When SnWO5 (Amm2) is calculated with HSE06 (remark: doubtful), the mean electron mass is 0.30 m_e.

When Li4AgAu3S4 (C2/m) is calculated with rev-vdW-DF2, the mean electron mass is 0.45 m_e.

We ran TASK on MgInNO (Pmc21) and found that its mean electron mass is 0.23 m_e.

When Cs2InCl5 (I4mm) is calculated with HLE16, the mean electron mass is 1.21 m_e.

When MgBi2O6 (P-31m) is calculated with PBEsol (remark: doubtful: the gap is so narrow that the bands may be inverted), the mean electron mass is 0.13 m_e.

When KGaSnS4 (I-4) is calculated with r2SCAN, the mean electron mass is 0.51 m_e.

We ran EV93 on SrZnSeO5 (C2/c) and found that its mean electron mass is 0.38 m_e.

We ran HISS on ordered PbS0.2Se0.8 (R3m) and found that its mean electron mass is 0.39 m_e.